Simulation summary

* CuFeHf<sub>3</sub> (space group Fmmm, orthorhombic): PET-OMat-S (machine-learned potential) isotropic shear modulus μ (Hill approximation) 25.40 GPa, Hill-averaged Young's modulus 70.83 GPa, Poisson's ratio ν<sub>H</sub> in the Hill approximation 0.394, v<sub>L</sub> (polycrystal) 3.492 km/s, S-wave velocity of the polycrystalline material 1.459 km/s, Debye characteristic temperature from elastic data 186.7 K
* GaIn<sub>2</sub>PSb<sub>2</sub> (space group I-4m2, tetragonal): r2SCAN isotropic shear modulus μ (Hill approximation) 29.62 GPa, Hill-averaged Young's modulus 75.13 GPa, stiffness matrix element C11 98.48 GPa, stiffness matrix element C12 22.02 GPa, stiffness matrix element C13 40.64 GPa, stiffness matrix element C33 83.11 GPa
* Al<sub>4</sub>Ag<sub>5</sub> (space group P6<sub>3</sub>/mcm, hexagonal): EAM (force field) isotropic shear modulus μ (Hill approximation) 15.02 GPa, Hill-averaged Young's modulus 42.62 GPa, energy relative to the P-1 phase 60.88 meV atom⁻¹, Poisson's ratio ν<sub>H</sub> in the Hill approximation 0.419
* BiPu<sub>4</sub>P<sub>3</sub> (space group Pm-3m, cubic): PET-OMat-S (machine-learned potential) isotropic shear modulus μ (Hill approximation) 41.59 GPa, Hill-averaged Young's modulus 104.0 GPa, stiffness matrix element C11 188.2 GPa, stiffness matrix element C12 9.73 GPa, stiffness matrix element C44 23.54 GPa, Poisson's ratio ν<sub>H</sub> in the Hill approximation 0.250
* SnO (space group Pnma, orthorhombic), same cell size and shape as PbO: rev-vdW-DF2 isotropic shear modulus μ (Hill approximation) 12.20 GPa, Hill-averaged Young's modulus 29.69 GPa, Poisson's ratio ν<sub>H</sub> in the Hill approximation 0.217
* Ni<sub>4</sub>RhTa (space group F-43m, cubic): PET-OMat-S (machine-learned potential) isotropic shear modulus μ (Hill approximation) 111.8 GPa, Hill-averaged Young's modulus 289.7 GPa, stiffness matrix element C11 378.5 GPa, stiffness matrix element C12 164.2 GPa, stiffness matrix element C44 115.1 GPa, Poisson's ratio ν<sub>H</sub> in the Hill approximation 0.295
* GaCu<sub>2</sub>YCa (space group Imm2, orthorhombic), same cell size and shape as CaYIr<sub>2</sub>Ga: MACE-MPA-0 (machine-learned potential) isotropic shear modulus μ (Hill approximation) 18.85 GPa, Hill-averaged Young's modulus 50.54 GPa, Poisson's ratio ν<sub>H</sub> in the Hill approximation 0.341, v<sub>L</sub> (polycrystal) 3.846 km/s, S-wave velocity of the polycrystalline material 1.891 km/s, Debye characteristic temperature from elastic data 230.9 K
* SrAuSn2Ge (space group I4mm): PET-OMAD-S (machine-learned potential) isotropic shear modulus μ (Hill approximation) 12.49 GPa, Hill-averaged Young's modulus 34.95 GPa, stiffness matrix element C11 70.91 GPa, stiffness matrix element C12 57.88 GPa, stiffness matrix element C13 47.36 GPa, stiffness matrix element C33 72.87 GPa